Calculated properties

At the rev-vdW-DF2 level, the band of the bend of OH bonded to Si (the higher in wavenumber of 2 such; one mode per cell) at the reacting site before the step O-H* + SiMe3Cl → O-SiMe3* + HCl on OH-terminated amorphous SiO2 (4.1 OH nm⁻²) (1.5 nm² cell) (remark: not checked against measurements; one small patch, and a learned potential made the glass) shows an IR intensity per cell from the dynamic dipole normal to the surface of 12 km/mol.
At the rev-vdW-DF2 level, the band of the bend of GeH bonded to three Si (2 modes per cell) at the reacting site after the step Cl* + H* → HCl(g) (with one atom from each of two neighbouring top atoms that aren't dimerised (SiH-Cl and GeH-H); each site atom also has an outer H) on otherwise hydrogen-saturated 2×1 silicon (001) surface (2.4 nm² cell) (remark: not checked against measurements; the product may have lower forms) shows an IR intensity per cell from the dynamic dipole normal to the surface of 0.2 km/mol.
At the r2SCAN+rVV10 level, the band of the C-H stretch of CH3 bonded to Si (one mode per cell) at the reacting site after the step SiMe2(NMe2)2 → SiMe2(NMe2)* + NMe2* on bare monoclinic HfO2(-111) (1.3 nm² cell) (remark: not checked against measurements; the product may have lower forms) shows an IR intensity per cell from the dynamic dipole normal to the surface of 0.5 km/mol.